{"compound": "Ta", "space_group": "Im-3m", "system": "Cr on Ta's site", "method": "PBEsol", "remark": "this method missed its lab check", "triply degenerate eigenvalue of the elastic dipole tensor (> 0 for dilatation of the crystal) [eV]": -7.8}
{"compound": "amorphous In-Ga-Zn oxide (In:Ga:Zn = 5:1:3)", "system": "Ga atom (bonded to 4 O; 3.62 Å from the defect) at interstitial H (charge -1; as H on metal; nearest metals Zn at 1.7 Å, Zn at 1.8 Å, Zn at 1.9 Å, In at 3.3 Å and In at 3.3 Å)", "method": "r²SCAN", "remark": "such values missed their lab check; a learned potential made the glass; usually not the lowest form at this charge", "⁷¹Ga NMR quadrupolar coupling parameter C_Q [MHz]": -9.7, "electric field gradient asymmetry parameter": 0.38}
{"compound": "Ta₅Ge₃B", "space_group": "P6₃/mcm, no. 193", "system": "crystal structure from r2SCAN", "method": "r2SCAN + Boltzmann transport with a constant mean free path", "remark": "this method missed its lab check; the bands' parts of the mean Hall coefficient nearly cancel, so unequal scattering could change even its sign", "apparent Hall density at T = 295 K based on the magnitude of the average RH [×10²² cm⁻³]": 9.28, "μH/λ at 295 K (mean free path λ in nm) [cm2/V·s]": 0.416}
{"compound": "α-quartz SiO₂", "space_group": "P3₂21, no. 154", "system": "B–H defect pair (B_{Si}–Hᵢ), charge 0, C1 symmetry, local vibrational mode: the 2nd highest of 7", "method": "r²SCAN", "remark": "its lab check passed, but had no case like this", "Δω_harm (¹¹B→¹⁰B at defect B) [1/cm]": 37.1, "harmonic isotopic shift on replacing ¹⁶O with ¹⁸O at a site 1.37 Å from the defect's B [1/cm]": -12.1}
{"compound": "aqueous etch step in which water, assisted by HF, cleaves the Si-Si bond of the Si cluster model Si(SiH₃)(OH)₂-SiH₃", "system": "microsolvated by 3 additional H2O, c(etchant) = 1 mol/L, direct path without an adduct", "method": "ωB97M-V/SMD//B3LYP-D4", "remark": "this method missed its lab check; the change with temperature is unreliable", "Δ‡G at 80 °C (greatest increase from the reactants or any preceding local minimum) [kJ/mol]": 110.7, "base-10 logarithm of the per-bond Eyring rate in s⁻¹ at 80 °C and an etchant concentration of 1 mol L⁻¹": -3.5}
{"compound": "the gas-phase reaction SiCl4 → SiCl3 + Cl", "method": "rev-vdW-DF2//PBE0-D3(BJ)", "reaction enthalpy at 298 K [kJ/mol]": 434.6}
{"compound": "(001)-oriented polar orthorhombic Hf₀.₅Zr₀.₅O₂ (space group Pca2_1) between short-circuited titanium-terminated TiN(111) electrodes", "system": "8 cation planes thick, ordered alloy, rock-salt TiN strained to fit the film, abrupt single-domain model, polarization counted from cubic fluorite, with 1 O added for each outermost cation at its top interface, polarized toward the top interface", "method": "HSE06 band edges on the r2SCAN+rVV10 line-up", "remark": "this method missed its lab check; a band edge is near the Fermi level in r2SCAN+rVV10, so carriers may spill into the film", "n-type Schottky barrier with polarisation pointing away from the interface [eV]": 1.29, "n-type SBH (polarization into the interface) [eV]": 0.69, "hole barrier height for polarization directed away from the interface [eV]": 4.48, "p-type SBH (polarization into the interface) [eV]": 5.08}
{"compound": "a free-standing (-111) film of 3 cation layers cut from monoclinic (P21/c) Hf0.5Zr0.5O2", "system": "Hf and Zr in alternate planes, bare", "method": "r2SCAN+rVV10", "remark": "not checked against measurements; the k-mesh can miss a band edge", "average ionization potential of the two surfaces [eV]": 6.83, "average electron affinity (EA) of the top and bottom surfaces [eV]": 2.67, "calculated energy gap (counting any surface states) [eV]": 4.17}
{"compound": "Si-terminated hexagonal MoSi₂(10-11) with adsorbed SiHF₃", "method": "r2SCAN+rVV10//rev-vdW-DF2", "remark": "the same calculation in rev-vdW-DF2 missed its lab check", "adsorption energy ΔE_ads (exothermic negative) [eV]": -0.27, "formation energy relative to HF(g), SiH₄(g) and H₂(g) [eV]": -4.42}
{"compound": "Ta(CH₃NCH₂)(N(CH₃)₂)* on Si-terminated TaSi₂(10-12)", "method": "RPBE//rev-vdW-DF2", "remark": "the same calculation in rev-vdW-DF2 missed its lab check", "formation energy ΔEf with respect to solid tantalum and gaseous CH₄, NH₃ and H₂ [eV]": 3.96}
{"compound": "amorphous oxide with a metal composition of In:Ga:Zn = 1:1:2", "system": "Ga atom (bonded to 4 O; 3.91 Å from the defect) at interstitial H (charge -1; as H on metal; nearest metals Zn at 1.7 Å, In at 1.9 Å, Ga at 2.9 Å, Zn at 3.4 Å and Zn at 3.5 Å)", "method": "r²SCAN", "remark": "such values missed their lab check; a learned potential made the glass; usually not the lowest form at this charge", "⁷¹Ga NMR quadrupolar coupling parameter C_Q [MHz]": 24.9, "electric field gradient asymmetry parameter": 0.65}
{"compound": "gaseous 1,2,4-triazole", "system": "N atom (bonded to C and N), single molecule in vacuum", "method": "r2SCAN ΔSCF on r2SCAN+rVV10 geometries", "N 1s core-electron binding energy (CEBE) relative to vacuum after calibration to a single measured line [eV]": 405.79, "N 1s binding energy shift relative to N bonded to 3 H in gas-phase NH₃ [eV]": 0.27, "initial-state contribution to the nitrogen 1s chemical shift from nitrogen with 3 bonded hydrogen neighbours in NH₃ vapour [eV]": 1.48, "screening contribution to the N 1s binding energy shift with respect to N bound to 3 H atoms in gaseous NH₃ [eV]": -1.21}
{"compound": "cobalt silicide CoSi₂", "space_group": "Fm-3m, no. 225", "system": "Au interstitial defect (Auᵢ)", "method": "RPBE on r2SCAN geometries", "remark": "not checked against measurements; a lower, disordered structure isn't counted; it pushes an atom of Co off its site", "heat of solution of Au from bulk gold [eV]": 1.45}
{"compound": "gallium nitride GaN", "system": "S–N defect pair (S_{N}–Nᵢ), charge 0, Cs symmetry, local vibrational mode: the 3rd highest of 4, an asymmetric Ga-S-Ga stretch, in a phonon gap", "method": "r²SCAN", "remark": "its lab check passed, but had no case like this", "ν_harm [1/cm]": 524, "harmonic LVM frequency with the defect's S as S-34 instead of S-32 [1/cm]": 514}
{"compound": "Hf₀.₅Zr₀.₅O₂ (polar orthorhombic Pca2₁) doped with Ca on 3.12% of the cation sublattice and charge-balanced by vacancies on 1.56% of O sites", "system": "(001) layer under equibiaxial strain of +1%, one Zr₁₆Hf₁₅CaO₆₃ special quasi-random cell, domain-wall-free switching with interchange of spacer and polar sublayers", "method": "r2SCAN+rVV10", "average relative displacement of anions and cations on polarization reversal [Å]": 0.521, "path-averaged Z* per anion [e]": -1.92}
{"compound": "unmodified copper (100)", "system": "ordered monolayer of the phosphonic acid C2H7O3P (R-PO(OH)2 → RPO3H* + ½ H2, R = ethyl), areal density 3.94 nm⁻², 1-molecule supercell", "method": "rev-vdW-DF2", "remark": "not checked against measurements", "average reaction energy per adsorbate (uncoated surface and gas as reference, negative = favourable) [eV]": -1.74, "areal reaction energy ΔE/A (uncoated surface and gas as reference, ΔE < 0 favorable) [eV/nm²]": -6.9, "surface work function prior to functionalisation [eV]": 4.81}
{"compound": "gas-phase dissociative electron attachment e⁻ + SiF2(OSiMe3) → SiF(OSiMe3) + F⁻", "method": "B2GP-PLYP-D3(BJ)//ωB97X-D3(BJ)", "remark": "not checked against measurements", "thermochemical onset at 0 K [eV]": 1.24}
{"compound": "molybdenum interstitial in amorphous Ta₅₀C₂₅N₂₅", "system": "largest interstitial voids as initial sites, relaxed, arithmetic mean over sites", "method": "r²SCAN", "remark": "not checked against measurements; a learned potential made the glass; the glass settled further at some sites", "formation energy with μ_Mo = E(bulk Mo) [eV]": 0.30}
{"compound": "alpha-Al₂O₃", "space_group": "R-3c, no. 167", "system": "Y on the Al site (Y_{Al}), lowest-energy structure taken separately for each charge", "method": "HSE06", "remark": "not checked against measurements", "relaxation volume for q = +1, EF at the VBM [Å3]": 14.3, "Ω_rel for q = +1 with EF at the conduction-band minimum [Å3]": 22.5}
{"compound": "TiF₄ on the bare iridium (111) surface", "system": "non-dissociative adsorption, θ = 0.98 nm⁻²", "method": "vdW-DF2", "d_min(Ti_ads-Ir_surf) [Å]": 2.56}
{"compound": "clean TiN(100) surface", "system": "N atom (in C6H18HfN3; bonded to 2 C and Hf) of the adsorbed product of the step Hf(NMe2)4 → Hf(NMe2)3* + NMe2*, coverage 0.86 × 10¹⁴ cm⁻²", "method": "r2SCAN ΔSCF on r2SCAN+rVV10 geometries", "remark": "not checked against measurements; the program warned about the relaxation's electronic state; the product may have lower forms", "initial-state shift ΔE_init(N 1s) relative to N bonded to 2 C and Hf in a free Hf(NMe2)4 molecule, corrected by adding the work function of the slab without adsorbate [eV]": 0.69}
{"compound": "3C-SiC", "space_group": "F-43m", "system": "Mg on Si's site, in its lowest form at each charge", "method": "r²SCAN", "remark": "not checked against measurements", "Ω_rel at q = 0 [Å3]": 7.4, "(dE_f/dε_∥)_min over orientations, (001) biaxial strain, tension positive, q = 0 [meV/%]": -169, "(dE_f/dε_∥)_max over orientations, (001) biaxial strain, tension positive, q = 0 [meV/%]": -128, "strain sensitivity of the defect formation energy under [110] uniaxial tensile stress, signed minimum over orientations (q = 0) [meV/%]": -119, "rate of change of the formation energy with uniaxial-stress tensile strain along [110], q = 0, highest value over orientations [meV/%]": -60}
{"compound": "gas-phase dissociation AlH2(OiPr)⁺ → AlH2 + OiPr⁺ (rearranged)", "method": "ωB97M-V//ωB97X-D3(BJ)", "remark": "not checked against measurements", "0 K dissociation energy [eV]": 1.16}
{"compound": "H atom elimination from RuH₂F₂ upon gas-phase electron capture to leave the RuHF₂⁻ anion", "method": "B2GP-PLYP-D3(BJ)//ωB97X-D3(BJ)", "remark": "not checked against measurements", "thermochemical onset at 0 K [eV]": 0.40}
{"compound": "amorphous oxide with a metal composition of In:Ga:Zn = 4:1:1", "system": "Zn atom (bonded to 5 O; 3.91 Å from the defect) at interstitial H (charge +1; as a hydroxyl; nearest metals In at 2.7 Å, Ga at 2.7 Å, In at 2.7 Å, In at 2.8 Å and In at 2.9 Å)", "method": "r²SCAN", "remark": "such values missed their lab check; a learned potential made the glass", "QCC C_Q for Zn-67 [MHz]": 26.4, "electric field gradient asymmetry parameter": 0.33}
{"compound": "cubic diamond (C)", "system": "Cl interstitial defect (Clᵢ), net charge -1 per defect, number density 1 x 10^20/cm^3, scattering by free charge carriers excluded", "method": "HSE06 (partly with r2SCAN force constants) + T-matrix and Boltzmann transport", "remark": "the same calculation in r2SCAN missed its lab check on dopants that give free carriers; from a small supercell, whose images affect the defect strongly", "lattice thermal conductivity at 300 K with a boundary scattering length of 20 nm [W m-1 K-1]": 60.2, "lattice thermal conductivity at 300 K with a boundary scattering length of 100 nm [W m-1 K-1]": 152, "lattice thermal conductivity at 300 K with a boundary scattering length of 1000 nm [W m-1 K-1]": 291}
{"compound": "fcc Ir(111) / 1 atomic plane of hcp Ti(0001) / fcc Ir(111) junction", "system": "written from the bottom layer up, lattice-matched with 16:13:16 surface cells, strains up to 1.8%, close-packed rows misoriented by 14° at the lower interface and 14° at the upper, upper lead a twin of the lower", "method": "r²SCAN", "remark": "this method missed its lab check; an idealized interface; a layer is distorted or partly rebuilt", "Wad (Ti/upper Ir) [J/m^2]": 5.97}
{"compound": "Co2Si-type Pd₂Sn", "system": "at the r2SCAN equilibrium geometry, lattice constants ordered b < a < c", "method": "LAK + Boltzmann transport with a constant mean free path", "remark": "not checked against measurements", "[ρ(B) − ρ(0)]/ρ(0) (orbital, B ⊥ J, mean of three axes, Bλ = 100 T nm) [%]": 2.1, "[ρ(B) − ρ(0)]/ρ(0) (orbital, B ⊥ J, mean of three axes, Bλ = 1000 T nm) [%]": 38, "relative resistivity change from orbital motion in a longitudinal magnetic field, averaged over three axes at Bℓ = 100 T nm [%]": 1.5, "relative resistivity change from orbital motion in a longitudinal magnetic field, averaged over three axes at Bℓ = 1000 T nm [%]": 26}
{"compound": "La-substituted Al₀.₆₇Sc₀.₃₃N in the layered hexagonal phase, kept flat, with La at 16.7% cation-site occupancy", "system": "lattice-matched in plane to wurtzite (0001), biaxially strained by +3%, one SQS supercell (Al₂₄Sc₁₆La₈N₄₈)", "method": "r2SCAN+rVV10", "effective coordination number of Al": 3.7, "average length of bonds to Al [Å]": 1.931, "effective coordination number of Sc": 4.5, "average length of bonds to Sc [Å]": 2.124, "effective coordination number of La": 4.5, "average length of bonds to La [Å]": 2.374}
{"compound": "V_O near the Al₂O₃/4H-SiC(0001) interface", "system": "interface 1, 4H-SiC (0001) (Si face)/amorphous Al₂O₃, d = 2.9 Å into the Al₂O₃, site bonded to 3 Al atoms", "method": "HISS", "remark": "one site in one model; a metastable level in HSE06; the same calculation in HSE06 missed its lab check", "ε(+1/0) − E_VBM, 4H-SiC [eV]": 1.34}
{"compound": "the gas-phase dissociative electron attachment e⁻ + BFBr2 → BFBr⁻ + Br", "method": "B2GP-PLYP-D3(BJ)//ωB97X-D3(BJ)", "remark": "not checked against measurements", "thermochemical onset at 0 K [eV]": 2.70}
{"compound": "adsorbed Ru(PF₃)₂ on Ru(0001)", "method": "RPBE//rev-vdW-DF2", "remark": "the same calculation in rev-vdW-DF2 missed its lab check", "formation energy ΔEf with respect to solid ruthenium and gaseous HF, PH₃ and H₂ [eV]": -2.56}